Calculated properties

Task: estimate the r²SCAN+rVV10 result for Cs3At2Br in P-3m1, #164.
Answer: nearest neighbours (Cs–Br) 3.65 Å and nearest neighbours (Cs–At) 3.89 Å

Task: estimate the r²SCAN result for La3Au3Ga in C2/m, #12.
Answer: nearest neighbours (Au–Ga) 2.58 Å, nearest neighbours (Au–Au) 2.93 Å, nearest neighbours (La–Au) 3.12 Å and nearest neighbours (La–Ga) 3.17 Å

Task: estimate the r²SCAN+U result for K2ZnNiF6 in Fm-3m, #225.
Answer: nearest neighbours (Ni–F) 2.01 Å, nearest neighbours (Zn–F) 2.02 Å and nearest neighbours (K–F) 2.85 Å

Task: estimate the r²SCAN+rVV10 result for Y4BiP2 in Cmcm, #63.
Answer: nearest neighbours (Y–P) 2.72 Å and nearest neighbours (Y–Bi) 3.09 Å

Q: What does r²SCAN give for Co3Rh in P6_3/mmc, #194?
A: The nearest neighbours (Co–Co) is 2.48 Å and the nearest neighbours (Co–Rh) is 2.55 Å.

Q: What does r²SCAN+rVV10 give for La5GeS5 in C2/m, #12?
A: The nearest neighbours (La–S) is 2.89 Å and the nearest neighbours (La–Ge) is 2.96 Å.

Task: estimate the r²SCAN result for Ba6Au3N2 in I4/mmm, #139.
Answer: nearest neighbours (Ba–N) 2.40 Å and nearest neighbours (Ba–Au) 3.47 Å

Q: What does r²SCAN+rVV10 give for La2AgScSe5 in Cmc2_1, #36?
A: The nearest neighbours (Ag–Se) is 2.52 Å, the nearest neighbours (Sc–Se) is 2.61 Å and the nearest neighbours (La–Se) is 3.01 Å.

Q: What does r²SCAN+rVV10 give for FrGdHgSe3 in Cmcm, #63?
A: The nearest neighbours (Hg–Se) is 2.60 Å, the nearest neighbours (Gd–Se) is 2.93 Å and the nearest neighbours (Fr–Se) is 3.67 Å.

Q: What does r²SCAN give for Ba5CaAu3 in P2/m, #10?
A: The nearest neighbours (Ca–Au) is 3.00 Å and the nearest neighbours (Ba–Au) is 3.25 Å.

Task: estimate the r²SCAN+U+rVV10 result for RbTl2MnCl5 in I4/mcm.
Answer: nearest neighbours (Mn–Cl) 2.36 Å, nearest neighbours (Tl–Cl) 3.13 Å and nearest neighbours (Rb–Cl) 3.44 Å

Q: What does r²SCAN give for Pt3AuSi6 in R-3m, #166?
A: The nearest neighbours (Pt–Si) is 2.41 Å and the nearest neighbours (Pt–Au) is 2.69 Å.

Task: estimate the r²SCAN result for Pd5AuBi4 in I4, #79.
Answer: nearest neighbours (Pd–Au) 2.73 Å, nearest neighbours (Pd–Pd) 2.78 Å and nearest neighbours (Pd–Bi) 2.84 Å

Task: estimate the r²SCAN result for Hf6IrSe2 in P-62m, #189.
Answer: nearest neighbours (Hf–Ir) 2.62 Å and nearest neighbours (Hf–Se) 2.84 Å

Task: estimate the r²SCAN result for Ba8MgIn2 in C2/m, #12.
Answer: nearest neighbours (Ba–In) 3.53 Å and nearest neighbours (Ba–Mg) 3.76 Å

Q: What does r²SCAN give for EuPdSb in Pnma?
A: The nearest neighbours (Pd–Sb) is 2.73 Å and the nearest neighbours (Eu–Pd) is 3.22 Å.

Q: What does r²SCAN give for K2NaPuF6 in P2_1/c, #14?
A: The nearest neighbours (Pu–F) is 2.27 Å, the nearest neighbours (Na–F) is 2.31 Å and the nearest neighbours (K–F) is 2.64 Å.

Task: estimate the r²SCAN result for BiCuHfS4 in Imma, #74.
Answer: nearest neighbours (Cu–S) 2.31 Å, nearest neighbours (Hf–S) 2.54 Å and nearest neighbours (Bi–S) 2.77 Å

Task: estimate the r²SCAN result for MgSiB in R3m, #160.
Answer: nearest neighbours (Si–B) 2.01 Å and nearest neighbours (Mg–B) 2.49 Å

Q: What does r²SCAN give for CaYPd8B2 in P6/mmm, #191?
A: The nearest neighbours (Pd–B) is 2.15 Å, the nearest neighbours (Pd–Pd) is 2.70 Å, the nearest neighbours (Ca–Pd) is 3.08 Å and the nearest neighbours (Y–Pd) is 3.12 Å.

Task: estimate the r²SCAN+U result for BaCaCoO4 in P2_1/m, #11.
Answer: nearest neighbours (Co–O) 1.76 Å, nearest neighbours (Ca–O) 2.35 Å and nearest neighbours (Ba–O) 2.58 Å

Q: What does r²SCAN+rVV10 give for TlCdPaBr6 in P-31c, #163?
A: The nearest neighbours (Pa–Br) is 2.82 Å, the nearest neighbours (Cd–Br) is 3.00 Å and the nearest neighbours (Tl–Br) is 3.26 Å.

Q: What does r²SCAN give for SrLa2Mn6Ge6 in I4/mmm, #139?
A: The nearest neighbours (Mn–Ge) is 2.55 Å, the nearest neighbours (La–Ge) is 3.27 Å and the nearest neighbours (Sr–Ge) is 3.32 Å.

Task: estimate the r²SCAN+rVV10 result for C8H16N2O6 in P2_1/c, #14.
Answer: nearest neighbours (H–O) 0.98 Å, nearest neighbours (H–N) 1.04 Å, nearest neighbours (C–H) 1.09 Å and nearest neighbours (C–O) 1.25 Å

Q: What does r²SCAN give for La3AuIn3 in C2/m, #12?
A: The nearest neighbours (Au–In) is 2.81 Å, the nearest neighbours (In–In) is 2.93 Å and the nearest neighbours (La–In) is 3.32 Å.

Task: estimate the r²SCAN+rVV10 result for C12H16MoO6S4 in P-1, #2.
Answer: nearest neighbours (H–C) 1.08 Å, nearest neighbours (O–S) 1.44 Å, nearest neighbours (C–O) 1.45 Å, nearest neighbours (S–S) 2.04 Å and nearest neighbours (Mo–C) 2.26 Å

Task: estimate the r²SCAN result for V6SnP in Pm-3, #200.
Answer: nearest neighbours (V–V) 2.24 Å, nearest neighbours (V–P) 2.64 Å and nearest neighbours (V–Sn) 2.70 Å

Task: estimate the r²SCAN result for Sr5Ru4O15 in P-3c1, #165.
Answer: nearest neighbours (Ru–O) 1.83 Å and nearest neighbours (Sr–O) 2.55 Å

Q: What does r²SCAN+rVV10 give for C18H20N2NiO4 in P-1?
A: The nearest neighbours (H–O) is 1.00 Å, the nearest neighbours (H–C) is 1.08 Å, the nearest neighbours (N–C) is 1.30 Å, the nearest neighbours (C–O) is 1.32 Å, the nearest neighbours (C–C) is 1.38 Å and the nearest neighbours (Ni–O) is 1.82 Å.

Task: estimate the r²SCAN result for BaZrV2O8 in C2/m, #12.
Answer: nearest neighbours (V–O) 1.65 Å, nearest neighbours (Zr–O) 2.06 Å and nearest neighbours (Ba–O) 2.75 Å

Q: What does r²SCAN give for ScZn5 in P6/mmm, #191?
A: The nearest neighbours (Zn–Zn) is 2.53 Å and the nearest neighbours (Sc–Zn) is 2.96 Å.

Q: What does r²SCAN give for Mg8In2Ga in C2/m, #12?
A: The nearest neighbours (Mg–Ga) is 3.04 Å, the nearest neighbours (Mg–In) is 3.06 Å and the nearest neighbours (Mg–Mg) is 3.06 Å.